Compound	Space group	Case	Theory	Remark	Result	measured
NaAgClBr	R3m	(11-20) surface, 8.1 Å film	DFT (PBE)	-	calculated energy gap 2.40 eV	-
dicobalt boride	I4/mcm, No. 140	C$_{B}$ center, 25% C-doped	DFT (PBE)	-	a-axis lattice constant 4.910 Å; lattice parameter c 4.294 Å; mean dopant–neighbour distance over the 10 closest atoms 2.106 Å; volumetric strain based on volume per atom -0.658 %	-
rocksalt tantalum carbide	Fm-3m, No. 225	-	MACE-MPA-0 (machine-learned potential)	-	longitudinal sound velocity v$_l$ (polycrystalline) 6.833 km/s; isotropic aggregate V$_S$ 3.860 km/s; Debye temperature derived from elastic moduli 571.9 K	Debye temperature 616 K (calorimetric, per gram-atom basis, average or preferred value, low-temperature heat capacity)
NiMoP2	P63/mmc	(10-10) surface, 8.7 Å film	DFT (r2SCAN)	-	vacuum work function 5.02 eV	-
zincblende zinc sulfide	F-43m, No. 216	(110) facet, 7.6 Å thick film	PBEsol+D3	-	calculated energy gap 2.46 eV	bulk ZnS (β, F-43m): band gap 3.54 eV (300 K)
WMo$_2$AlN$_4$	Cm, No. 8	-	DFT (PBE)	-	minimum interatomic distance 1.857 Å	-
IrPt$_2$Ni$_5$Si$_4$	P3m1, No. 156	-	MS2	-	near-Fermi-level density of states (DOS, window half-width ≈ 0.4 eV) 0.436 states/eV per atom	-
InGaS$_2$	-	neutral Vac$_{In}$ center in a sheet, simulation box of 36 atoms	DFT (r2SCAN)	-	total spin moment per cell 1 Bohr magnetons; maximum local spin moment 0.225 Bohr magnetons	-
PdAu	R-3m, No. 166	neutral Vac$_{Au}$ center, biaxially strained by +0.75% in the (0001) plane ({111} in cubic notation), cell of 32 atoms, palladium-rich conditions	MACE-MPA-0 (machine-learned potential)	-	E$_{form}$ 0.84 eV	-
NaBaBi	P-62m, No. 189	(10-10) facet, 22.3 Å thick film	DFT (PBEsol)	-	calculated energy gap 0.34 eV	-
TiHfTaNbO$_8$	P-1, No. 2	-	AM05	doubtful	average volume per atom 11.6 A^3/atom	-
zircon-type yttrium phosphate	-	(110) facet, 7.3 Å thick film	DFT (r2SCAN)	-	valence band maximum below the vacuum level 7.62 eV	-
Hf$_2$Zr$_3$N$_5$	C2/m, No. 12	(100) facet, 4.6 Å thick film	r²SCAN+SOC	-	near-Fermi-level density of states (DOS, window half-width ≈ 0.2 eV) 0.198 states/eV per atom	-
In$_3$Ga$_2$P$_4$As	R3m, No. 160	(11-20) facet, 8.2 Å thick film	DFT (PBE)	-	calculated direct band gap 1.273 eV	-
lanthanum lutetium oxide	P3m1, No. 156	(11-20) facet, 3.8 Å thick film	revPBE	doubtful: it includes the strain energy of another functional's geometry	surface energy 0.87 J/m2	-
potassium tantalate	R-3, No. 148	-	DFT (r2SCAN)	-	D$_{calc}$ 5.825 g/cm^3; mean distance to the closest neighbouring atom 2.080 Å; a-axis lattice constant 5.451 Å; lattice parameter c 17.82 Å; mean separation ⟨d⟩ between potassium and its 6 closest neighbors 2.727 Å	KTaO3 (cubic perovskite, Pm-3m): density 7.012 g/cm³